r2SCAN+U predicts that Sr2MnSbO6 (I4/m) has a calculated minimum direct energy gap of 1.52 eV.

r2SCAN+U gives orthorhombic HfV2O6 (Pbcn, No. 60) a B_0 of 185 GPa.

r²SCAN gives orthorhombic Pr6ZnN4 (Cmcm, No. 63) an elongation of the Wulff shape of 1.06, a flatness of the equilibrium crystal shape of 1.002, a fractional area of the dominant set of symmetry-equivalent faces on the Wulff polyhedron of 40 %, an area-weighted mean surface energy from the Wulff construction of 0.91 J/m^2, a formation energy E_f of 5 nm NPs of -0.982 eV/atom and a sphericity of the Wulff shape of 0.92.

r²SCAN gives rhombohedral MgSi(BO3)2 (R-3, No. 148) a calculated bandgap energy of 6.73 eV.

HSE predicts that rhombohedral ordered ZnSe0.75S0.25 (R3m, No. 160) has a net spin moment of 0.00 μB/atom.

r²SCAN gives trigonal Fe3Co4Ge2 (P-3m1, No. 164) an enthalpy of formation of -0.16 eV/atom.

LDA gives ZrTi2 (P6/mmm) a calculated density of 5.75 g cm⁻³, a formation energy ΔE_cp relative to the most competing phases of 46 meV atom⁻¹ and a density of states at the Fermi energy of 1.11 per eV per atom.

HSE predicts that monoclinic MnGe2Se4 (C2/m, No. 12) has a calculated minimum direct energy gap of 1.30 eV.

r²SCAN gives a (011)-oriented orthorhombic Ag5TlIn7 surface (Imm2, No. 44) a surface energy σ of 0.53 J/m^2.

r²SCAN gives a (010)-oriented orthorhombic Ba2Pd3 surface (Cmce, No. 64) an E_vac − E_F of 2.28 eV.

RPBE predicts that the (311) surface of Ag5Au5Zn2 (C2/m) has a RPBE E_ads(O2, molecular) of -0.31 eV.

GGA-PBEsol gives a (121)-oriented orthorhombic Nd3Cu4Ge4 surface (Immm, No. 71) a surface energy σ of 1.27 J/m^2.

r²SCAN predicts that triclinic La17Sc6CrO36 (P1, No. 1) has an atomic volume of 16.2 Å^3/atom.

r²SCAN predicts that a (110)-oriented orthorhombic Ba2AgZn3 surface (Fmmm, No. 69) has an E_vac − E_F of 2.55 eV.

r2SCAN+rVV10 predicts that spinel cadmium aluminate has a B_0 of 199 GPa.

HSE predicts that tetragonal MgInAlTe4 (I-4, No. 82) has a calculated bandgap energy of 2.18 eV.